Simulation summary

S4Se2TiW2 in P3m1 / r2SCAN+rVV10 / calculated band gap with spin-orbit coupling 0.00 eV